Compound & Symmetry & Case & Theory & Remark & Result \\
\hline
ordered RuGe$_{0.5}$Si$_{0.5}$ & #4 & +2.4% biaxial strain in (010), no Poisson relaxation & r²SCAN+rVV10 & - & strain energy 20.68 meV per atom; average in-plane stress (tensile positive) 9.485 GPa \\
delafossite CuLaO$_{2}$ & - & +1.6% biaxial strain in (10$\bar{1}$0), no Poisson relaxation & DFT (PBEsol) & doubtful & electron band mass 0.79 m_e \\
Zn2LaBiO6 & R-3 & +5.4% shear strain between [11-20] and [1-100] & DFT (PBEsol) & - & strain energy 7.286 meV per atom; shear stress component 3.039 GPa \\
Sn$_{3}$Bi$_{2}$Sb$_{6}$ & #160 & at 1 GPa & r2SCAN meta-GGA & - & unit-cell parameter a 4.385 angstrom; cell parameter along the c axis 59.99 angstrom; crystal density 7.502 g/cm^3; mean distance to the closest neighbouring atom 3.003 angstrom; shortest center-to-vertex distance in the Bi coordination polyhedron 3.021 angstrom; longest Bi bond length in the first coordination shell 3.368 angstrom \\
Mg3Hg2S5 & I-4m2 & - & DFT (PBEsol) & - & Debye temperature Θ$_{D}$ from the average sound velocity 228.3 K \\
Pt$_{2}$YB$_{2}$ & #70 & - & HSE06 hybrid DFT & doubtful: it includes the strain energy of another functional's geometry & enthalpy of formation -0.7 eV/atom \\
Ir$_{2}$Fe & #12 & magnetic ordering: UUD & TM & - & largest on-site spin moment 2.426 μB; total energy with respect to the ferromagnetically initialised state -24.46 meV per Fe atom \\
ordered InGaS$_{0.5}$Se$_{2.5}$ & #8 & - & rev-vdW-DF2 & doubtful: the gap is so narrow that the bands may be inverted & direction-averaged hole mass m$_{h}$ (harmonic mean) 0.520 m_e \\